First-principles data

formula	space group	case	functional	calculated gap between filled and empty levels [eV]
In5AlAs2Sb4	Pm, no. 6	neutral Sb on the In site (SbIn) (site 3 of 5), supercell size: 24 atoms	HSE06	0.000